DFT results

Compound; Space group; System; Functional; Remark; Result
RbCuO; I4/mmm, #139; Cd dopant on a Cu site (CdCu), on 1 of 12 sublattice sites; DFT-LDA; doubtful: it includes the strain energy of another functional's geometry; substitution energy 1.23 eV
Ti4Mo3Al9; P4/mmm, #123; -; DFT (PBEsol); -; density of states within about 0.4 eV of the Fermi level 0.651 states/eV per atom
LaSbO4; I4_1/a, #88; (001)-oriented surface, slab thickness = 11.6 Å; DFT (PBEsol); -; calculated band gap 2.68 eV
TiTaMo4; Cmmm, #65; -; DFT (r2SCAN); -; density of states within about 0.2 eV of the Fermi level 0.560 states/eV per atom